orthorhombic tantalum nickel arsenide TaNiAs [Pnma, No. 62], r2SCAN structure, axes b < a < c / HSE06 + Boltzmann transport with a constant relaxation time (remark: the same calculation in r2SCAN missed its lab check on Hall coefficients for a constant mean free path; a component's sign depends on the scattering that is assumed) / initial slope dρ_H/dB of the ordinary Hall resistivity for B ∥ a at 295 K (negative if electron-like): 23.0 ×10⁻¹⁰ m³/C / ordinary R_H (B ∥ b, B → 0, 295 K): 61.0 ×10⁻¹⁰ m³/C / weak-field ordinary Hall constant at 295 K for a c-axis field (positive if hole-like): -6.96 ×10⁻¹⁰ m³/C / direction-averaged initial slope dρ_H/dB of the ordinary Hall resistivity at 295 K (negative if electron-like): 25.7 ×10⁻¹⁰ m³/C